DFT results

Compound	Space group	System	Method	Remark	Result
amorphous oxide of In and Ga in the atomic ratio 3:1	-	In atom (neighbours O at 2.12, 2.14, 2.15, 2.19 and 2.56 Å; H at 1.82 Å; nearest metal In at 3.13 Å; 1.82 Å from the defect) at interstitial H (charge -1; as H on metal; nearest metals In at 1.8 Å, In at 1.9 Å, Ga at 3.1 Å, In at 3.2 Å and In at 3.4 Å)	LAK ΔSCF on r2SCAN geometries	not checked against measurements; a learned potential made the glass; usually not the lowest form at this charge; includes a lasting rearrangement of the glass; without the cell's charged background, about 0.2 eV higher per unit of positive charge	In 3d core-level binding energy shift relative to the In average in the defect-free film -0.15 eV
Si(100)-(2×1), with one Cl on each dimer atom	-	aniline adsorbed, 1.18 nm² cell	transition-state theory on r2SCAN+rVV10	not checked against measurements	log10 of the molecular desorption rate constant in s⁻¹ at 150 °C 12.9
Cu	Fm-3m, #225	O_i at the (111) ESF	RPBE on r2SCAN geometries	not checked against measurements	segregation energy for the most stable site in the planar fault, with negative values meaning binding -0.137 eV
layered hexagonal (held flat) GaN with Be on 4.17% of the cation sites and O on 4.17% of the anion sites	-	stress-free, one quasi-random Ga46Be2N46O2 cell	DFT-PBEsol	not checked against measurements	lattice parameter a 3.284 Å; c-axis lattice constant 4.755 Å
α-PbO2 phase of TiO2 with 5 tin in place of titanium per 8 formula units	-	single stress-free SQS cell, P1	r2SCAN+rVV10	not checked against measurements; the α-PbO2-type cell's phonons weren't tested	smallest unit cell dimension 4.664 Å; middle lattice parameter 5.089 Å; largest of the lattice constants a, b and c 5.667 Å; volume per formula unit 33.62 Å^3; maximum atomic offset with respect to the ideal structure 0.15 Å
*CH3CH2CH → *CH3CH2C + *H over Ru(10-11)	-	-	RPBE//rev-vdW-DF2	not checked against measurements	ΔE_r (each adsorbed species calculated separately) -0.75 eV
unsupported (110) nanosheet comprising 6 cationic layers of t-Hf0.5Zr0.5O2 (P42/nmc)	-	indexed on a 3.6 × 3.6 × 5.2 Å cell, Hf and Zr in alternate planes, at +1.5% biaxial strain, bare, held to its symmetry	r2SCAN+rVV10	this method missed its lab check; keeps its phase only while its symmetry is held	interlayer relaxation between cation layers 1 and 2 relative to the bulk (numbered from the surface, averaged over both faces) 2.1 %; interlayer relaxation between cation layers 2 and 3 relative to the bulk (numbered from the surface, averaged over both faces) 1.1 %; interlayer relaxation between cation layers 3 and 4 relative to the bulk (numbered from the surface, averaged over both faces) 0.6 %
gas-phase reaction AsEt → As + Et	-	-	a collision-limit estimate on ωB97M-V//PBE0-D3(BJ)	not checked against measurements	log10(k∞,max/s⁻¹) at 200 °C -7.7; log10(k∞,max/s⁻¹) at 300 °C -3.5; log10(k∞,max/s⁻¹) at 400 °C -0.5